First-principles data

harmonic transition-state theory on RPBE//rev-vdW-DF2 gives the decomposition of CNH* to CN* and H* on the Sc/Si-terminated (010) surface of ScSi indexed with c < a < b (remark: the program warned about an electronic state) a log10 of the backward rate constant in site⁻¹ s⁻¹ at 300 °C and unit coverages of -2.1.

transition-state theory on optB88-vdW//r²SCAN+rVV10 predicts that the reaction ZnEt2 → ZnEt* + Et* (ZnEt2 = diethylzinc) at a full inhibitor layer of aniline (bound by aniline → C6H6N* + ½ H2; 2.6 per nm²), less one molecule per cell, on bare Mo(110) (1.54 nm² cell, gas at 10 Pa) (remark: not checked against measurements; from a constrained structure, not a true saddle; with estimated vibrations) has a log10 of the net rate per site in s⁻¹ at 150 °C, for this reaction in the absence of competing ones of 4.3, a log10 of the net rate per site in s⁻¹ at 250 °C, for this reaction in the absence of competing ones of 3.8 and a log10 of the net rate per site in s⁻¹ at 350 °C, for this reaction in the absence of competing ones of 2.9.

hybrid DFT (HSE06) predicts that (Ga,Sc):ZrO₂, tetragonal P42/nmc, 6.25% Ga plus 6.25% Sc cation-site substitution with compensating vacancies on 3.12% of O sites (no applied stress, one SQS realization with cell contents Zr₂₈Ga₂Sc₂O₆₂) (remark: not checked against measurements) has a shortest edge length of the pseudo-cubic unit cell of 5.074 Å, an intermediate edge length of the pseudocubic cell of 5.086 Å and a largest of the three pseudocubic cell lengths of 5.103 Å.

a collision-limit estimate on ωB97M-V//PBE0-D3(BJ) gives the gas-phase reaction Ni(MeCp)(allyl) → Ni(allyl) + MeCp (remark: not checked against measurements; unsure, as CCSD(T) disagrees) a maximum possible log10 k∞ at 200 °C, k∞ in s⁻¹ of -19.2, a maximum possible log10 k∞ at 300 °C, k∞ in s⁻¹ of -12.3 and a maximum possible log10 k∞ at 400 °C, k∞ in s⁻¹ of -7.4.